HISS run on O_i near the a-Al2O3/a-InGaZn4O7 interface, 6.7 Å into the amorphous InGaZn4O7 from interface 1, bonded to 2 O at charge +2, bonded to 1 Ga + 1 In + 2 Zn at charge -2 (remark: one site in one model; shallow levels aren't counted) finished: stable charge with the Fermi level at the VBM of amorphous InGaZn4O7 = 2 e, stable charge with the Fermi level at the CBM of amorphous InGaZn4O7 = -2 e